formula	case	functional	remark	result
ferroelectric o-phase (Pca21) HfO2 (001) layer between two grounded Hf-terminated HfN (111) contacts	single-domain slab with 8 cation planes, rock-salt-structured HfN strained to match it, abrupt contacts, P = 0 for cubic fluorite	r2SCAN+rVV10	not checked against measurements; the electrode is strained by up to 5.8%	out-of-plane zero-field polarization of the structure in the film's middle (counted from cubic fluorite) 60.1 μC/cm²; electric displacement field in the film's middle 61.9 μC/cm²; out-of-plane strain in the film's middle (relative to the bulk at the same in-plane lattice) -0.3 %
ferroelectric o-phase (Pca21) Hf0.5Zr0.5O2 (001) layer between two grounded Ti-terminated TiN (111) contacts	8 cation layers, ordered alloy, rock-salt TiN pseudomorphic to the film, abrupt, single domain, P = 0 for cubic fluorite, electrode metal of the first plane at the top interface substituted by Ru, P pointing away from the top interface	r2SCAN+rVV10	not checked against measurements; the film became distorted at an interface	out-of-plane zero-field polarization of the structure in the film's middle (counted from cubic fluorite) 45.0 μC/cm²; electric displacement field in the film's middle 42.4 μC/cm²; out-of-plane strain in the film's middle (relative to the bulk at the same in-plane lattice) 0.3 %; mean out-of-plane polar cation-anion offset in the bulk 0.29 Å
a shorted capacitor of wurtzite Al0.67Sc0.33N (0001) between Pt(111) electrodes	8 cation planes thick, ordered alloy with zigzag chains of the rarer cation, fcc Pt strained to fit the film, single domain, with 1/3 F added for each outermost cation at its top interface, polarized away from the top interface	r2SCAN+rVV10	not checked against measurements; an interface reacted	out-of-plane zero-field polarization of the structure in the film's middle (counted from the layered hexagonal structure) 107.5 μC/cm²; electric displacement field in the film's middle 107.9 μC/cm²; out-of-plane strain in the film's middle (relative to the bulk at the same in-plane lattice) 0.0 %